formula; symmetry; system; theory; remark; result
orthorhombic ordered Mg0.6Zn0.2Cd0.2; Imm2; P = 0.5 GPa; HSEsol; -; average DOS within approximately ±0.2 eV of the Fermi level 0.258 states/eV per atom
tetragonal Sr2Cu; I4/mmm; same cell size and shape as Sr2Au; HSE06 hybrid DFT; doubtful; "average DOS within approximately ±0.2 eV of the Fermi level 0.807 states/eV per atom; mean Fermi speed 4.637 10⁵ m/s"
tetragonal Mo2RhNi; P4/mmm; -; DFT-LDA; -; "average DOS within approximately ±0.2 eV of the Fermi level 0.825 states/eV per atom; mean Fermi speed 3.677 10⁵ m/s"
Mo2N; R-3m; at 4 GPa; HISS; -; "average DOS within approximately ±0.2 eV of the Fermi level 0.386 states/eV per atom; mean Fermi speed 4.958 10⁵ m/s"